Compound & Symmetry & System & Theory & Remark & Result & lab value \\
\hline
CuCrHfSe4 & Imma & - & r2SCAN & - & formation energy from the elements -1.02 eV/atom & - \\
Al2Se2S & Imm2 & - & derived from HSE06, and from the study of self-trapping (r2SCAN, with the carrier's self-interaction removed), with any spin-orbit correction & - & theoretical energy gap, corrected for any spin-orbit coupling, minus the depth of the self-trapped hole (STH) state measured from the VBM 2.37 eV & - \\
O$_{4}$SrTe(101) surface & Pbcn & - & r2SCAN & - & surface energy 0.69 J/m2 & - \\
Li2Mg3 & R-3m & - & r2SCAN & - & mass per unit volume 1.36 g/cm³; cohesive energy E$_{c}$ 1.70 eV/atom; density of states at the Fermi level 0.346 per eV per atom & - \\
C49 TiSi2 & Cmcm & - & r2SCAN & - & formation energy from the elements -0.54 eV/atom & TiSi2 (orthorhombic, Fddd): formation enthalpy = -42.9 kcal/mol \\
BeO & Pm-3n & - & r2SCAN+rVV10 & - & net magnetic moment μ 0.00 Bohr magnetons per atom & - \\
CaNi$_{2}$Si(0001) surface & P6$_{3}$/mmc & - & RPA, on RPBE's structures & - & adsorption energy of CO in the random phase approximation -1.12 eV & - \\
Ba2O(SeO4) & P21/c & - & r2SCAN+rVV10 & - & Wulff-averaged surface energy 0.47 J/m2; dominant facet family's share of the equilibrium crystal shape (ECS) area 30 %; ECS flatness 1.32; elongation of the equilibrium crystal shape 1.037; Wulff shape sphericity Ψ 0.89; nanoparticle formation energy (size 5 nm) -2.072 eV/atom & - \\
Ca3Al2N4 & C2/c & (100) surface & r2SCAN & - & surface energy 1.14 J/m2 & - \\
In$_{2}$OSr$_{6}$ & Fm-3m & - & r2SCAN+rVV10 & the magnetic order is undecided & highest magnetic moment on any atom 0.07 μ_B; saturation magnetization 0.02 T; Fermi-level spin polarization magnitude 34 % & - \\
Ge$_{2}$Nb$_{3}$ & P6$_{3}$/mcm & - & r2SCAN & - & cell volume per atom 16.8 A^3/atom & - \\
MgTe$_{4}$Zn$_{3}$ & I-42m & - & the study of doping limits (r2SCAN+rVV10, against HSE06's band edges) & - & E$_{C}$ − E$_{F}$ at the n-type doping limit 0.45 eV; VBM-referenced Fermi energy at the hole-doping limit -0.25 eV; higher of the two doping limits, each measured into the gap from its band edge 0.45 eV & - \\
FeGa$_{2}$Ni$_{9}$(100) surface & P4/mmm & - & r2SCAN & - & surface energy 2.38 J/m2 & - \\
Al$_{9}$Co$_{4}$Mn$_{5}$ & C2/m & - & r2SCAN & - & cell volume per atom 12.6 A^3/atom & - \\
CdGaSSb(010) surface & Pca2$_{1}$ & - & HSE06, as a correction to r2SCAN+rVV10 & - & IP_HSE06 5.19 eV; HSE06 electron affinity of the most stable surface 3.79 eV & - \\
Cd$_{2}$CuGaTe$_{4}$ & I-42m & - & HSE06+D3 & - & theoretical min. direct gap 1.51 eV; bandgap calculated with spin–orbit coupling (SOC) 1.23 eV; mass per unit volume 6.06 g/cm³; ΔE vs. competing phases 22 meV/atom & - \\